First-principles data

amorphous Ga-Zn-O with Ga:Zn = 1:1, O atom (bonded to 1 Ga and 2 Zn; 3.47 Å from the defect) at an O vacancy (charge 0; the missing O was bonded to 2 Ga and 2 Zn; nearest metals Ga at 1.4 Å, Ga at 1.6 Å, Zn at 2.3 Å, Zn at 2.8 Å and Zn at 2.9 Å) by r²SCAN (remark: not checked against measurements; a learned potential made the glass; with the core hole its sign may differ) → initial-state O 1s binding-energy shift (relative to its element's mean in the defect-free film) -0.38 eV, initial-state O 1s binding-energy shift (relative to the same atom without the defect) 0.04 eV
4H-SiC (space group P63mc), interstitial Ni, net spin 2 μB at charge +2 and 1 μB at charge +1, in a metastable form at charge +1 by HSE → mass-weighted displacement ΔQ between the charge states (+2/+1) 2.11 amu^½ Å, largest displacement of an atom between the charge states (+2/+1) 0.24 Å
cluster of 3 molybdenum atoms on a silanized, (101)-oriented α-cristobalite SiO2 substrate with 2.4 trimethylsilyloxy and 2.4 OH groups per square nanometre, unreacted adsorbed state by r2SCAN+rVV10 (remark: this method missed its lab check; may include a change of the surface itself; an atom lies within the surface; rests on an intact structure that is metastable against reacting with the surface; the flat form isn't level) → energy of the heaped or upright form less the flat-lying form -0.54 eV
gaseous In(OEt), name: ethoxoindium by CCSD(T)//ωB97X-D3(BJ) (remark: not checked against measurements) → vertical ionization energy 8.72 eV, adiabatic ionization energy 8.34 eV, adiabatic electron affinity 0.17 eV, anion vertical detachment energy 0.23 eV
Zr3Cu4Ge2 (space group P-62m), structure optimized with r2SCAN by r²SCAN → ballistic conductance per area (across the (0001) plane) 0.206 ×10¹⁵ S/m², ballistic conductance per area (across the (10-10) plane) 0.221 ×10¹⁵ S/m², ballistic conductance per area (across the (11-20) plane) 0.220 ×10¹⁵ S/m², ballistic conductance per area (across the (10-11) plane) 0.228 ×10¹⁵ S/m²
gas-phase reaction SiMe3(OMe) + HF → SiMe2F(OMe) + CH4 by CCSD(T)//PBE0-D3(BJ) (remark: not checked against measurements; the barrier from the reactants' complex may be much higher) → activation enthalpy at 298 K (one step, from separated reactants) 138.7 kJ/mol
gas-phase dissociative ionization e⁻ + HfCpMe2 → HfMe2⁺ + Cp + 2 e⁻ by PBE0-D3(BJ)//ωB97X-D3(BJ) (remark: not checked against measurements) → thermochemical threshold energy at 0 K 10.70 eV
Al-terminated C15 Al2Ca(100) with a flat, clean surface, primitive surface cell by PBEsol + Boltzmann transport (remark: the same calculation in r2SCAN missed its lab check on pure metals) → diffuseness 1 - p of electron scattering (share of drift momentum lost, 0 if specular) 0.499, added resistivity times thickness per surface of a thick film (averaged over current directions) 11.44 μΩ cm nm, added resistivity times thickness per surface of a thick film (current along the less resistive of two perpendicular surface axes) 6.46 μΩ cm nm, added resistivity times thickness per surface of a thick film (current along the more resistive of two perpendicular surface axes) 16.44 μΩ cm nm, diffuseness 1 - p of electron scattering (share of drift momentum lost, 0 if specular) (before relaxation) 0.514, added resistivity times thickness per surface of a thick film (if it were fully diffuse) 22.94 μΩ cm nm